3R-calcium disilicide in #166 | DFT (LDA) | electronic DOS in a window of about ±0.2 eV centered on the Fermi energy: 0.285 states/eV per atom | avg. Fermi velocity v_F: 4.076 10⁵ m/s
C15 ZrZn2 in #227 | WC | electronic DOS in a window of about ±0.2 eV centered on the Fermi energy: 1.233 states/eV per atom
CuAl4 in #87 | DFT (LDA) | electronic DOS in a window of about ±0.2 eV centered on the Fermi energy: 0.339 states/eV per atom
NbMo in Pm-3m | optB88-vdW | electronic DOS in a window of about ±0.2 eV centered on the Fermi energy: 0.598 states/eV per atom | avg. Fermi velocity v_F: 8.366 10⁵ m/s | Hill-averaged shear modulus G_H: 80.70 GPa | aggregate Young's modulus Y (VRH): 215.7 GPa | direction-averaged Drude plasma frequency: 8.324 eV | direction-averaged resistivity scaling figure of merit (ρ_0λ): 6.309 10⁻¹⁶ Ω m²
body-centered cubic sodium | DFT-r2SCAN | electronic DOS in a window of about ±0.2 eV centered on the Fermi energy: 0.443 states/eV per atom | avg. Fermi velocity v_F: 11.16 10⁵ m/s | direction-averaged Drude plasma frequency: 6.101 eV | direction-averaged resistivity scaling figure of merit (ρ_0λ): 14.37 10⁻¹⁶ Ω m² [measured: plasma energy 5.91 eV (from optical plasma edge, core polarisation neglected)]
hcp thallium metal | DFT-PBEsol | electronic DOS in a window of about ±0.2 eV centered on the Fermi energy: 0.407 states/eV per atom | avg. Fermi velocity v_F: 11.68 10⁵ m/s | Hill-averaged shear modulus G_H: 6.27 GPa | aggregate Young's modulus Y (VRH): 17.80 GPa | single-crystal elastic constant C11: 40.28 GPa | single-crystal elastic constant C12: 34.83 GPa [measured: shear modulus 2.8 GPa (hexagonal), Young's modulus 8.27 GPa, C11 41.9 GPa (α-Tl, hcp), C12 35.4 GPa (hexagonal, single crystal, 298 K, adiabatic)]
ZnCu in #194 | DFT (LDA) | electronic DOS in a window of about ±0.2 eV centered on the Fermi energy: 0.298 states/eV per atom
ZrP2 (zirconium diphosphide) in #191 | DFT (LDA) | electronic DOS in a window of about ±0.2 eV centered on the Fermi energy: 0.604 states/eV per atom | avg. Fermi velocity v_F: 7.041 10⁵ m/s
ScYN2 in #129, keeping the ScInN2 lattice | DFT-PBEsol | electronic DOS in a window of about ±0.2 eV centered on the Fermi energy: 0.035 states/eV per atom
VZr2N3 in #164 | LDA+SOC (remark: doubtful) | electronic DOS in a window of about ±0.2 eV centered on the Fermi energy: 0.505 states/eV per atom
B2 MgAg, under an applied pressure of 5 GPa | DFT-r2SCAN | electronic DOS in a window of about ±0.2 eV centered on the Fermi energy: 0.255 states/eV per atom | avg. Fermi velocity v_F: 13.38 10⁵ m/s
AuIn2 in #225, (001) in-plane biaxial strain of -3% | PBEsol+D3(BJ) | electronic DOS in a window of about ±0.2 eV centered on the Fermi energy: 0.316 states/eV per atom | avg. Fermi velocity v_F: 11.79 10⁵ m/s | avg. in-plane stress (+ = tension): -2.839 GPa